Calculated properties

rev-vdW-DF2 gives an ordered monolayer of the carboxylic acid C7HF5O2 (R-COOH → RCOO* + H*, R = pentafluorophenyl, H* on a surface anion) on bare GaN(10-10) (4.06 molecules per nm², 2 per cell) (remark: this kind of calculation missed its lab check) a film thickness from the topmost atom of the uncoated substrate to the topmost atom of the monolayer, ignoring hydrogen of 7.7 Å.
rev-vdW-DF2 predicts that an ordered monolayer of the sulfonic acid C12H26O3S (R-SO3H → RSO3* + H*, R = dodecyl, H* on a surface anion) on bare rutile TiO2(110) (5.23 molecules per nm², 2 per cell) (remark: this kind of calculation missed its lab check; sensitive to the slab's thickness; not every molecule is bonded to the surface; protons moved, so the layer isn't quite the equation's product) has a film thickness from the topmost atom of the uncoated substrate to the topmost atom of the monolayer, ignoring hydrogen of 16.5 Å.
rev-vdW-DF2 gives an ordered monolayer of the alkene C9H10 (Si-H* + R-CH=CH2 → Si-CH2CH2R*, R = benzyl) on Si(111), with one H on each top Si atom (3.13 molecules per nm², 2 per cell) (remark: this kind of calculation missed its lab check) a film thickness from the topmost atom of the uncoated substrate to the topmost atom of the monolayer, ignoring hydrogen of 6.5 Å.
rev-vdW-DF2 predicts that an ordered monolayer of the carboxylic acid C8H8O2 (R-COOH → RCOO* + ½ H2, R = benzyl) on bare Cu(100) surface (packing density 3.94 molecules/nm², 2 per supercell) (remark: this kind of calculation missed its lab check) has a film thickness from the topmost atom of the uncoated substrate to the topmost atom of the monolayer, ignoring hydrogen of 6.6 Å.
rev-vdW-DF2 predicts that an ordered monolayer of the alcohol C8H18O (R-OH → RO* + H*, R = octyl, H* on a surface anion) on bare tetragonal SrTiO3(001), SrO-ended (3.3 molecules per nm², 1 per cell) (remark: this kind of calculation missed its lab check) has a film thickness from the topmost atom of the uncoated substrate to the topmost atom of the monolayer, ignoring hydrogen of 7.6 Å.
rev-vdW-DF2 gives an ordered monolayer of the amine C12H27N (R-NH2 → RNH2*, R = dodecyl) on bare (100)-oriented MgO surface (packing density 3.79 molecules/nm², 1 per supercell) (remark: this kind of calculation missed its lab check) a film thickness from the topmost atom of the uncoated substrate to the topmost atom of the monolayer, ignoring hydrogen of 12.0 Å.
rev-vdW-DF2 gives an ordered monolayer of the amine C12H27N (R-NH2 → RNH2*, R = dodecyl) on bare wurtzite ZnO(10-10) (packing density 4.47 molecules/nm², 3 per supercell) (remark: this kind of calculation missed its lab check) a film thickness from the topmost atom of the uncoated substrate to the topmost atom of the monolayer, ignoring hydrogen of 13.4 Å.
rev-vdW-DF2 predicts that an ordered monolayer of the carboxylic acid C5H10O2 (R-COOH → RCOO* + ½ H2, R = butyl) on bare CoSi2(111), ending in a Si-Co-Si trilayer (packing density 3.28 molecules/nm², 2 per supercell) (remark: this kind of calculation missed its lab check) has a film thickness from the topmost atom of the uncoated substrate to the topmost atom of the monolayer, ignoring hydrogen of 5.4 Å.
rev-vdW-DF2 gives an ordered monolayer of the phosphonic acid C18H39O3P (R-PO(OH)2 → RPO3* + H2, R = octadecyl) on bare (110)-oriented NiAl surface (packing density 4.33 molecules/nm², 1 per supercell) (remark: this kind of calculation missed its lab check) a film thickness from the topmost atom of the uncoated substrate to the topmost atom of the monolayer, ignoring hydrogen of 20.1 Å.
rev-vdW-DF2 gives an ordered monolayer of the carboxylic acid C12H25NO2 (R-COOH → RCOO* + ½ H2, R = 11-aminoundecyl) on bare Ru(0001) surface (packing density 5.29 molecules/nm², 1 per supercell) (remark: this kind of calculation missed its lab check) a film thickness from the topmost atom of the uncoated substrate to the topmost atom of the monolayer, ignoring hydrogen of 17.8 Å.
rev-vdW-DF2 predicts that an ordered monolayer of the sulfonic acid C8H18O3S (R-SO3H → RSO3* + H*, R = octyl, H* on a surface anion) on bare (10-10)-oriented AlN surface (packing density 4.32 molecules/nm², 2 per supercell) (remark: this kind of calculation missed its lab check) has a film thickness from the topmost atom of the uncoated substrate to the topmost atom of the monolayer, ignoring hydrogen of 11.0 Å.
rev-vdW-DF2 gives an ordered monolayer of the silanetriol C18H40O3Si (O-H* + R-Si(OH)3 → O-Si(OH)2R* + H2O, R = octadecyl) on hydroxyl-terminated monoclinic HfO2(-111) (2.3 terminal + 2.3 bridging OH per nm²) (packing density 4.58 molecules/nm², 2 per supercell) (remark: this kind of calculation missed its lab check; the silanes aren't cross-linked) a film thickness from the topmost atom of the uncoated substrate to the topmost atom of the monolayer, ignoring hydrogen of 19.2 Å.